Simulation summary

With r2SCAN+rVV10, we obtain for tetragonal Ba2HfS4(001) on a cubic AlAs(100) substrate a W_sep of 0.767 J m⁻², a smallest cross-interface atomic separation of 2.28 Å and an interface dipole potential of -2.52 eV.

With r2SCAN+rVV10, we obtain for Pd(111) on Ti-ended PbTiO3(100) (tetragonal perovskite structure) (remark: this method failed a lab check: a work of adhesion's change between two substrates) a W_sep of 1.36 J m⁻², a work of adhesion Wad (at most 2γ_metal) of 1.36 J m⁻² and a Young's contact angle of 106 °.

With r2SCAN with HSE06 band edges, we obtain for PtGa2 deposited on Ga2AsP(001) (remark: this method failed a lab check: a barrier's change between two contacts on one III–V crystal; this method failed a lab check: a barrier's change between two nitrides or other such compounds on Si or Ge) an n-type barrier height of 1.20 eV and a p-type barrier height of 0.604 eV.

With r2SCAN+rVV10, we obtain for orthorhombic TcP3(100) on a tetragonal SnO(001) substrate a W_sep of 1.01 J m⁻², a smallest cross-interface atomic separation of 2.52 Å and an interface dipole potential of 0.948 eV.

With r2SCAN+rVV10, we obtain for orthorhombic lanthanum indium oxide in Pnma (partner: Ag(001), face: (1 0 0)) an interfacial adhesion work W_adh with Ag(001) at the r²SCAN+rVV10 level of 1.06 J m⁻².

With r2SCAN+rVV10, we obtain for cubic SnTe(100) on a tetragonal Ba3In2O6(001) substrate a W_sep of 0.593 J m⁻², a smallest cross-interface atomic separation of 2.16 Å and an interface dipole potential of 1.83 eV.

With r2SCAN+rVV10, we obtain for rhombohedral Bi3Se4(0001) on a hexagonal Ta5N6(0001) substrate a W_sep of 2.10 J m⁻², a smallest cross-interface atomic separation of 2.59 Å and a contact potential difference V_CPD of 1.04 eV.

With r2SCAN+rVV10 with HSE06 band edges, we obtain for a cubic Si(110)/orthorhombic AlInN2(100) [wurtzite (11-20)] stack a VBO (film relative to the substrate) of 1.27 eV and a CBO (film relative to the substrate) of -0.126 eV.